| crystal | case | functional | remark | E_ads of F vs. HF(g) − ½ H2(g), negative if exothermic [eV] |
|---|---|---|---|---|
| atomic F on the Ru/Si-terminated CsCl-type RuSi(110) surface | 1.4 F atoms/nm², most stable site | BEEF-vdW on rescaled rev-vdW-DF2 geometries | the same calculation in rev-vdW-DF2 missed its lab check on pure metals | -0.89 |